PbSrP [P4/nmm] by PET-MAD-S 1.6 (machine-learned potential) -> average volume per atom 30.2 Å^3/atom
tetragonal PbTiO3 [P4mm], +4.5% shear strain between [110] and [001] by HSE06 -> calculated band gap Eg 3.22 eV
ordered Ge₀.₂₅Si₀.₇₅C [P4̄m2], uniaxially strained by -1.5% along [001] by r2SCAN -> unit-cell parameter a 3.130 Å, cell parameter along the c axis 8.680 Å, ρ 4.001 g/cc, average distance from each atom to its closest neighbor 1.895 Å, smallest first-neighbour distance of germanium 1.952 Å, maximum first-shell Ge–neighbour separation r_max 1.952 Å
Al₃CuTi₂ [R3̄m], +0.75% (112̄0) biaxial strain by HSE06 -> calculated band gap Eg 0.00 eV
ordered Mg₀.₅Zn₀.₅Te [Pmc2₁], -1.2% (100) biaxial strain by r2SCANh -> calculated smallest direct gap 2.672 eV
ordered Mg₀.₅Cd₀.₅Se₀.₅S₀.₅ [Pmm2] by HSE03 -> calculated smallest direct gap 1.744 eV
AlCu₂Ni₂ [I4/mmm] by EAM (force field) -> min. optical phonon freq. at Γ (imag. as negative) 132.6 1/cm
RhW [P4/mmm] by HSE06 (remark: doubtful: it includes the strain energy of another functional's geometry) -> formation energy per atom -0.22 eV atom⁻¹
FeLiBr₄ [I4̄] by HSE06 -> calculated band gap Eg 3.08 eV
RhWZr₂ [P4/mmm] by HSE06 (remark: without LO-TO splitting) -> highest optical phonon frequency at Γ 239 1/cm
K3BrCl2F6 [C2/m] by GAM -> mean clamped-ion dielectric constant 2.105, long-wavelength index of refraction (isotropic average) 1.451
NbAs2 [C2/m], +1.5% biaxial strain in the (100) plane by N12 -> min. optical phonon freq. at Γ (imag. as negative) 131.4 1/cm